Relaxed structures from a DFT study of the fcc Cu(111) / 1 atomic plane of rock-salt TiN(001) / fcc Cu(111) junction

They can include metastable forms and reference structures, such as a clean host or a free molecule. Learned potentials proposed many of the starting structures, and made any amorphous part.

One of the parted halves (Cu25), relaxed in r2SCAN with the first 10 atoms held:
25
Lattice="4.3303 0 0 -2.1652 6.3302 0 0 0 35" pbc="T T F"
Cu 2.964 0 6.5
Cu 0.799 1.266 6.5
Cu 2.964 2.532 6.5
Cu 0.799 3.798 6.5
Cu -1.366 5.064 6.5
Cu 1.505 0 8.572
Cu 3.671 1.266 8.572
Cu 1.505 2.532 8.572
Cu -0.66 3.798 8.572
Cu 1.505 5.064 8.572
Cu 2.213 1.263 10.637
Cu 0.047 2.528 10.637
Cu 2.212 3.795 10.636
Cu 0.048 5.06 10.637
Cu -2.117 6.327 10.637
Cu 0.753 1.259 12.702
Cu 2.918 2.525 12.703
Cu 0.753 3.791 12.702
Cu -1.412 5.057 12.702
Cu 0.753 6.323 12.702
Cu 3.626 1.256 14.753
Cu 1.46 2.522 14.752
Cu -0.705 3.788 14.753
Cu 1.459 5.054 14.751
Cu -0.704 6.321 14.751

One of the parted halves (Cu25N3Ti3), relaxed in r2SCAN with the first 10 atoms held:
31
Lattice="4.3303 0 0 -2.1652 6.3302 0 0 0 35" pbc="T T F"
Cu 3.62 0.002 25.745
Cu 1.455 1.268 25.745
Cu -0.711 2.534 25.745
Cu 1.455 3.8 25.745
Cu -0.711 5.066 25.745
Cu 2.161 0.002 27.817
Cu -0.004 1.268 27.817
Cu 2.161 2.534 27.817
Cu -0.004 3.8 27.817
Cu 2.161 5.066 27.817
N 1.47 6.297 17.027
N 1.468 2.056 17.117
N -0.699 4.205 17.109
Ti -0.693 6.294 17.133
Ti -0.691 2.068 17.272
Ti 1.477 4.195 17.283
Cu 1.463 6.324 19.191
Cu 1.454 1.362 19.349
Cu -0.713 4.981 19.391
Cu -0.721 2.518 19.733
Cu 1.443 3.816 19.745
Cu 2.236 0.008 21.421
Cu 0.064 1.236 21.595
Cu 2.224 5.103 21.605
Cu 2.164 2.515 21.69
Cu -0.005 3.822 21.693
Cu 0.775 0.002 23.663
Cu 2.921 1.247 23.663
Cu 0.728 2.527 23.707
Cu 2.893 3.804 23.71
Cu 0.755 5.085 23.667
